formula, symmetry, system, theory, remark, result
Mg6SnO8, Fm-3m, "vacancy on the O sublattice (V(O)), site multiplicity 24, Wyckoff letter e, coordinates 0.24 0 0", r²SCAN with HSE06 band edges, "further charges may be stable; The perfect crystal gains by a distortion that a defect or a carrier set off in another calculation, so it is probably unstable at 0 K, and these numbers are for the undistorted form", emission bandwidth at room temperature for hole capture by a center of charge 0 0.68 eV
tetragonal SrTiO3, I4/mcm, "interstitial Zn diffusion, q = +2", HSE, -, E_mig for 3D diffusion 0.80 eV
As0.125Ga1.875O3, C2/m, random substitutional alloy, r²SCAN, -, mean Ga–O NN distance 1.94 Å; mean As–O NN distance 2.05 Å
L12 Ni3Si, -, Ga in dilute solid solution, r²SCAN, it replaces Si; with a chemical potential of -1.75 eV for the replaced atom, solution energy relative to the elemental solute -1.12 eV
Be2Ge2AsP3, C2, As-site O (O(As)), r²SCAN with HSE06 band edges, further charges may be stable, unpaired-electron count n_unp at a net charge of +1 0.00; unpaired-electron count n_unp at a net charge of 0 1; unpaired-electron count n_unp at a net charge of -1 0.00
NiC6N2H4Br2(100) surface, Pmc21, "top layer half a plane of Br, then NiC6N2H4", r²SCAN+rVV10, -, energy of filled surface states above the top of the valence band 0.34 eV; directionally averaged tensile surface stress 0.4 N/m
MgHf2O5, Cmcm, Hf-site Nb (Nb(Hf)), DD-RSH-CAM, -, (1+/0) defect level above the top of the valence band 4.87 eV; (1+/0) defect level below the bottom of the conduction band 3.19 eV; (0/1−) defect level above the top of the valence band 6.21 eV; (0/1−) defect level below the bottom of the conduction band 1.85 eV; (1−/2−) defect level above the top of the valence band 7.58 eV; (1−/2−) defect level below the bottom of the conduction band 0.48 eV
YbHgSn(0001) surface, P63mc, "top layer half a plane of Yb, then Hg", r²SCAN, -, electron work function 2.50 eV
MgZrPt2, Fm-3m, "(100) surface, ending in half a plane of Pt over MgZr", r²SCAN, -, directionally averaged tensile surface stress 1.8 N/m
GaAl3As4, P-43m, As vacancy, r²SCAN with HSE06 band edges, further charges may be stable, emission bandwidth at room temperature for hole capture by a center of charge -1 0.35 eV
SrSeO3, P21/c, Sr-site Y (Y(Sr)), r²SCAN+rVV10 with HSE06 band edges, -, "ZPL (h⁺ capture at q = -1) 3.14 eV; Franck–Condon relaxation energy on hole trapping by the -1 charge state 1.25 eV; ⟨ħω⟩ (h⁺ capture, initial q = -1) 45 meV; classical hole capture barrier from the configuration coordinate diagram (initial charge -1) 0.71 eV; luminescence band maximum for radiative capture of a hole by the defect with charge -1 1.89 eV; emission bandwidth at room temperature for hole capture by a center of charge -1 0.67 eV"
CaAl0.75Lu1.25O4, Pnma, random substitutional alloy, r²SCAN, -, formation energy from the elements -3.44 eV/atom
monoclinic HfO2, P21/c, Mg on Hf's site next to interstitial Li, PBE0, the host may rearrange around Mg_Hf–Li_i(+1), (1+/1−) defect level above the top of the valence band 1.37 eV
ordered CdTe0.75S0.25, Pmn21, "S antisite on the Cd site (S(Cd)), 2a (0, 0.83, 0.46), allowed μ_i giving the lowest defect ΔH_f", r²SCAN+rVV10 with HSE06 band edges, further charges may be stable, E_form (E_F at midgap) 2.30 eV
BaPt2Si2(31-3) surface, C2/c, "top layer BaPt2Si, then 2 Si", r²SCAN, -, electron work function 3.69 eV
zinc blende GaP, -, P-site Si (Si(P)), HSE, -, net spin magnetic moment m_s at defect charge 0 1 μ_B; net spin magnetic moment m_s at defect charge -1 0 μ_B